Simulation summary

Q: What does first-order quasi-harmonic phonons in HSE06 (with r2SCAN's k-mesh correction) give for Mg2Si2As3P (C2)?
A: The HSE06 maximum directional coefficient of thermal expansion at 300 K is 9.1 10⁻⁶/K.